Simulation summary

With DD-PBE0 on r2SCAN geometries, we obtain for an extra Al atom in amorphous As2Se3 (charge +3, Fermi level at mid-gap, mean over cells' lowest sites) (remark: not checked against measurements; a learned potential made the glass; the guest binds to a flaw of the glass in some cells) a solution energy (against a free Al atom) of -3.51 eV.